DFT results

Calculations on an F atom (bonded to C) of intact adsorbed CH2F2 on hydroxylated monoclinic HfO2(-111) surface (2.3 terminal OH/nm², 2.3 bridging OH/nm²) (θ = 0.76 nm⁻²) with r2SCAN on r2SCAN+rVV10 geometries yield a ground-state Bader charge of F of -0.67 e, a Bader atomic charge q(F) in the core-hole final state, hole charge counted of 0.07 e and a Bader electron gain ΔN of the adsorbate in response to core ionization (overestimates the transferred charge) of 0.09.